Calculated properties

crystal & space group & functional & single-crystal elastic constant C13 [GPa] & single-crystal elastic constant C33 [GPa] & single-crystal elastic constant C44 [GPa] \\
\hline
MgZnSe2 & P3m1 & vdW-DF-cx & 35.59 & 85.55 & 13.13 \\